CoPt2Al4 (space group R-3m), neutral Al on the Pt site (Al_Pt), 28-atom host supercell
functional: PBEsol
electronic DOS in a window of about ±0.4 eV centered on the Fermi energy: 0.353 states/eV per atom

Co2HfSi2 (space group I4/mmm), Ca substituting for Hf, 1 in 5
functional: BLYP
electronic DOS in a window of about ±0.4 eV centered on the Fermi energy: 0.557 states/eV per atom

Sc3AuIn2 (space group P4/mmm), Sn-for-In substitution (Sn_In), 1 of 8 replaced
functional: HSE06
electronic DOS in a window of about ±0.4 eV centered on the Fermi energy: 0.584 states/eV per atom

Ta3NbMo4 (space group P4/mmm), vanadium-for-Nb substitution, 1 of 4 replaced
functional: r2SCAN+SOC
electronic DOS in a window of about ±0.4 eV centered on the Fermi energy: 0.713 states/eV per atom

Zr6CoRu3Sn6 (space group P-6)
functional: r²SCAN
electronic DOS in a window of about ±0.4 eV centered on the Fermi energy: 0.477 states/eV per atom
Zr3Co2Sn3–Zr3Ru2Sn3 mixing energy (P-62m endmembers as reference): 4.138 meV atom⁻¹

Ta2Ru (space group Cmcm), neutral Ru on the Ta site (Ru_Ta) (next to 6 Ru and 8 Ta), 36-atom host supercell
functional: PBEsol
electronic DOS in a window of about ±0.4 eV centered on the Fermi energy: 0.752 states/eV per atom

La2MnIr3P4 (space group P-4m2)
functional: r²SCAN
electronic DOS in a window of about ±0.4 eV centered on the Fermi energy: 0.476 states/eV per atom

AgIn2 (space group Fm-3m), neutral In on the Ag site (In_Ag), 24-atom host supercell
functional: r2SCAN+SOC
remark: doubtful
electronic DOS in a window of about ±0.4 eV centered on the Fermi energy: 0.369 states/eV per atom

cubic Laves phase HfCr2
functional: r²SCAN
electronic DOS in a window of about ±0.4 eV centered on the Fermi energy: 0.644 states/eV per atom

Ba6RhSb2 (space group P31m), neutral interstitial N atom (N_i), 27-atom host supercell
functional: PBEsol
electronic DOS in a window of about ±0.4 eV centered on the Fermi energy: 0.766 states/eV per atom

Ti2CrRh2CoAl2 (space group P-4m2), Pt-for-Rh substitution (Pt_Rh) (site 1 of 2), 1 of 8 replaced
functional: r²SCAN
electronic DOS in a window of about ±0.4 eV centered on the Fermi energy: 0.590 states/eV per atom
cell spin magnetic moment: 14.5 μ_B
largest atomic spin magnetic moment: 2.410 μ_B

A15 V3Pd, Hf-for-Pd substitution (Hf_Pd), 1 of 8 replaced
functional: HISS
electronic DOS in a window of about ±0.4 eV centered on the Fermi energy: 0.541 states/eV per atom

Fe2Pt5Pd5 (space group C2/m)
functional: PBEsol
electronic DOS in a window of about ±0.4 eV centered on the Fermi energy: 0.983 states/eV per atom
spin polarisation of the electronic states near the Fermi level: -10.15 %
largest atomic spin magnetic moment: 3.239 μ_B

Ta3B4 (space group Immm), Y-for-Ta substitution (Y_Ta) (7-fold site), 1 of 15 replaced
functional: HSE06
electronic DOS in a window of about ±0.4 eV centered on the Fermi energy: 0.207 states/eV per atom

LaPt4Ga6 (space group P-6m2)
functional: r²SCAN
electronic DOS in a window of about ±0.4 eV centered on the Fermi energy: 0.365 states/eV per atom

W3Mo3Cr2N8 (space group P3m1)
functional: r2SCAN+rVV10
electronic DOS in a window of about ±0.4 eV centered on the Fermi energy: 0.487 states/eV per atom